Formula	Symmetry	Method	Heat of formation [eV per atom]	experiment
As4BaMg5	P-3m1	r2SCAN	-0.95	-
BiClMnSe2	C2/m	r2SCAN+rVV10	-0.89	-
triuranium octoxide	Cmmm	r2SCAN+U	-3.37	U3O8 (alpha): formation enthalpy = -3574.8 kJ/mol (298 K)
Pd8Y3Zn	R3m	r2SCAN	-0.72	-
AsBaInO	Pmc2_1	r2SCAN+rVV10	-1.53	-
InO5PaSr	C2/c	r2SCAN	-3.02	-
Au2CaSn2	P4/nmm	r2SCAN	-0.50	-
Al9BaCo2	P6/mmm	r2SCAN	-0.42	-
CoRh6V3	P2_1/m	r2SCAN	-0.35	-
Sr3Mn2FeO9	P-3m1	r2SCAN+U	-2.42	-
Ga3InSn	P-1	r2SCAN	0.10	-
C8H10Br2MnN4O2	C2/c	r2SCAN+rVV10	-0.35	-